Simulation summary

Compound & Space group & Case & Method & Remark & Result \\
\hline
TiAu2Al & P4/mmm & - & SevenNet-l3i5 (machine-learned potential) & doubtful: it relaxed to a cell whose proportions differ from the given one's by over 8%; without LO-TO splitting & highest zone-center phonon 230 cm-1 \\
Si6 Ta1 V2 & C222, no. 21 & pressure: 2.5 GPa & DFT-r2SCAN & - & density of states within about 0.2 eV of the Fermi level 0.441 states/eV per atom \\